Calculated properties

gaseous PH2Br⁻ (doublet, anion of: bromophosphine) was studied in ωB97X-D3(BJ), where its P-H distance (center to ligand) equals 1.417 Å, its P-Br distance equals 2.994 Å, its Br-P-H angle equals 84 degrees and its H-P-H angle equals 93 degrees.
Within ωB97X-D3(BJ), gaseous PH2Cl⁻ (doublet, anion of: chlorophosphine) is found to have a P-H distance (center to ligand) of 1.417 Å, a P-Cl distance of 2.845 Å, a smallest Cl-P-H angle of 83 degrees, a largest Cl-P-H angle of 84 degrees and a H-P-H angle of 93 degrees.
gaseous PH2(iPr) was studied in PBE0-D3(BJ), where its P-H distance (centre to ligand) equals 1.421 Å, its P-C distance (centre to ligand) equals 1.862 Å, its intrinsic atomic orbital charge on the central P equals 0.15 e and its Bader charge on the central P equals 1.45 e.
Within ωB97X-D3(BJ), gaseous PH(CF3) (name: hydrido(trifluoromethyl)phosphorus) is found to have a P-H distance of 1.418 Å, a P-C distance of 1.879 Å and a C-P-H angle of 91 degrees.
gaseous PH2(NEt2)⁺ (doublet, cation of: (diethylamino)phosphine) was studied in ωB97X-D3(BJ), where its P-H distance (center to ligand) equals 1.411 Å, its P-N distance equals 1.670 Å, its H-P-H angle equals 104 degrees, its smallest H-P-N angle equals 101 degrees and its largest H-P-N angle equals 102 degrees.
gaseous PH2(NH2)⁺ (doublet, cation of: aminophosphine) was studied in ωB97X-D3(BJ), where its P-H distance (center to ligand) equals 1.405 Å, its P-N distance equals 1.632 Å, its H-P-H angle equals 109 degrees and its H-P-N angle equals 107 degrees.
gaseous PH2Br⁺ (doublet, cation of: bromophosphine) was studied in ωB97X-D3(BJ), where its P-H distance (center to ligand) equals 1.405 Å, its P-Br distance equals 2.086 Å, its Br-P-H angle equals 111 degrees and its H-P-H angle equals 110 degrees.
gaseous PH2(SiMe3)⁺ (doublet, cation of: (trimethylsilyl)phosphine) was studied in ωB97X-D3(BJ), where its P-H distance (center to ligand) equals 1.408 Å, its P-Si distance equals 2.358 Å, its H-P-H angle equals 104 degrees and its H-P-Si angle equals 120 degrees.
gaseous PH2(OSiMe3) was studied in PBE0-D3(BJ), where its P-H distance (centre to ligand) equals 1.431 Å, its P-O distance (centre to ligand) equals 1.630 Å, its intrinsic atomic orbital charge on the central P equals 0.50 e and its Bader charge on the central P equals 1.83 e.
gaseous PHBr⁺ (singlet, cation of: bromohydridophosphorus) was studied in ωB97X-D3(BJ), where its P-H distance equals 1.424 Å, its P-Br distance equals 2.073 Å and its Br-P-H angle equals 97 degrees.
Within ωB97X-D3(BJ), gaseous PH2(OMe)⁺ (doublet, cation of: methoxyphosphine) is found to have a P-H distance (center to ligand) of 1.404 Å, a P-O distance of 1.548 Å, a H-P-H angle of 111 degrees, a smallest H-P-O angle of 106 degrees and a largest H-P-O angle of 111 degrees.
Within ωB97X-D3(BJ), gaseous PH(iPr)⁻ (singlet, anion of: hydrido(isopropyl)phosphorus) is found to have a P-H distance (center to ligand) of 1.435 Å, a P-C distance (center to ligand) of 1.886 Å and a C-P-H angle of 95 degrees.
gaseous PH2I⁺ (doublet, cation of: iodophosphine) was studied in ωB97X-D3(BJ), where its P-H distance (center to ligand) equals 1.405 Å, its P-I distance equals 2.291 Å, its H-P-H angle equals 108 degrees and its H-P-I angle equals 110 degrees.